Simulation summary

* tetragonal TiO2 [P4_2/mnm], rutile structure, uniaxial tensile stress along [100]: r²SCAN d(Ti–O) of the most stretched bond at tensile strain ε = 0% 1.981 Å, d(Ti–O) of the most stretched bond at tensile strain ε = 1% 1.986 Å